DFT results

At the DFT-LDA level, the (100) face of Ag4Zn5 (I4/mmm, #139) (film thickness 16.5 Å) shows a density of states within about 0.2 eV of the Fermi energy of 0.293 states/eV per atom.

At the PET-OMat-S (machine-learned potential) level, Ta3Mo4 (R-3m, #166) shows a V/N of 17 Å³ per atom.

At the GGA-PBEsol level, a neutral H interstitial defect in NbV2 (Fd-3m, #227) (24-atom host supercell, Nb-rich regime) shows a defect formation enthalpy ΔH_f of -0.8 eV.

At the HSE06+D3(BJ) level, an atomically thin sheet of Hf3SnS8 (P2/m, #10) (2 monolayers) shows a calculated energy band gap of 1.7 eV.

At the GGA-PBEsol level, the (010) surface of Sc5GeS5 (C2/m) (7.8 Å film) shows a work function Φ of 3.8 eV.

According to GGA-PBEsol, Cr on the Fe site (4-fold site) in H3Fe2O3Cl (R-3m, #166) (1 in every 8 substituted) has a ΔE_sub of -1.0 eV.

At the GGA-PBEsol level, Ga3SiCN3 (Pm, #6) shows a polycrystalline shear modulus in the Voigt-Reuss-Hill approximation of 124.6 GPa, an isotropic Young's modulus in the Voigt–Reuss–Hill (VRH) scheme of 308.8 GPa, a VRH Poisson's ratio of 0.239, an empirically predicted hardness H_V of 18.82 GPa, a longitudinal sound velocity v_l (polycrystalline) of 8.140 km s⁻¹ and a polycrystalline shear wave velocity of 4.767 km s⁻¹.

According to GGA-PBEsol, U4Si2Ge2O15N (P1) has an a-axis lattice constant of 6.509 angstrom, a b-axis length of 6.534 angstrom and a unit-cell edge length c of 7.087 angstrom.

At the GGA-PBEsol level, Cd4FeOTe4 (I-4, #82) shows a density of states within about 0.4 eV of the Fermi energy of 0.353 states/eV per atom, a spin polarization near the Fermi level of -77.74 % and a largest on-site spin moment of 3.102 μB.

At the GGA-PBEsol level, ScInCrF6 (C2, #5) (remark: without LO-TO splitting) shows a highest-frequency Γ mode without LO–TO splitting of 492 cm^-1.

According to r2SCAN meta-GGA, Ti3Nb2Cr2 (C2/m, #12) has an a-axis lattice constant of 10.04 angstrom, a b-axis length of 3.093 angstrom, a unit-cell edge length c of 7.117 angstrom, a D_calc of 6.614 g/cm³, an average distance from each atom to its closest neighbor of 2.616 angstrom and a β angle of the conventional unit cell of 100.1 deg.

According to PET-OMat-S (machine-learned potential), Ta on the vanadium site in Ti2V2GeSi (P4mm, #99) (1 in every 8 substituted) has a ΔE_sub of 0.4 eV.